Simulation summary

gas-phase reaction CH3CHCHN(CH3)CH3 → HN(CH3)2 + CH3CCH by optB88-vdW//PBE0-D3(BJ) (remark: not checked against measurements) -> reaction enthalpy Δ_rH at T = 298 K 152.1 kJ mol⁻¹
amorphous In-Ga-Zn oxide (In:Ga:Zn = 2:2:1), O atom (bonded to 1 In, 1 Ga and 2 Zn; 3.31 Å from the defect) at interstitial H (charge -1; as H on metal; nearest metals Zn at 1.6 Å, In at 1.9 Å, In at 3.0 Å, Zn at 3.3 Å and Zn at 3.3 Å) by DFT-r2SCAN (remark: such values missed their lab check; a learned potential made the glass; usually not the lowest form at this charge; includes a lasting rearrangement of the glass) -> ¹⁷O quadrupolar coupling constant C_Q 2.44 MHz, electric field gradient asymmetry parameter 0.87
elementary step cyclo[C(CH(CH2)(CH3))CHCC(CH3)(O)CHCH]* + O* -> cyclo[C(CH(CH2)2)CHCC(CH3)(O)CHCH]* + OH* on the Ru(10-15) surface by r2SCAN+rVV10//rev-vdW-DF2 (remark: not checked against measurements) -> ΔE of reaction with adsorbates at infinite separation 0.38 eV
hydroxylated monoclinic HfO2(001), with 7.6 bridging OH per nm², after replacing 0.9 OH per nm² by Br, 1.05 nm² cell by rev-vdW-DF2//r2SCAN+rVV10 -> ΔE_vac vs. the unmodified surface (referenced to the potential deep in the slab) 0.23 eV
bare AlN(10-10), band of the symmetric N-C stretch of CH3 bonded to N (mixed with the rock of CH3 bonded to N; one mode per cell) at the reacting site after the step SiMe3(NMe2) → SiMe3* + NMe2*, 0.9 nm² cell by r2SCAN+rVV10 (remark: the product may have lower forms) -> harmonic frequency ω 981 1/cm, harmonic frequency ω of the deuterated analog (D for H) 829 1/cm
a-InGaZnO4 obtained at a quenching rate of 270 K ps⁻¹, O atom (bonded to 1 In and 2 Ga at 1.78 to 2.05 Å), defect-free, quenched sample 8 by HSE06 on r2SCAN geometries (remark: such values missed their lab check; a learned potential made the glass; the sign means little, as η is near 1) -> ¹⁷O quadrupolar coupling constant C_Q 5.42 MHz
gaseous CdF2⁻, doublet, anion of: cadmium difluoride by ωB97X-D3(BJ) -> Cd(center)–F(ligand) distance 2.107 angstrom, angle subtended at Cd by two F atoms 118 deg
the reaction HCOOH* → COOH* + H* on Mo(110) precovered with 10.7 O per nm², 1.12 nm² cell by rev-vdW-DF2 (remark: not checked against measurements; the layer rearranges into a lower form than its reference; the layer has a lower arrangement that the search missed) -> ΔE of reaction with adsorbates at infinite separation -0.67 eV